Simulation summary

Within r²SCAN, Gd5Si3C (space group P63/mcm) is found to have a mean Bader basin volume (Gd) of 18.6 Å³, a mean Bader basin volume (Si) of 32.0 Å³ and a mean Bader basin volume (C) of 16.9 Å³.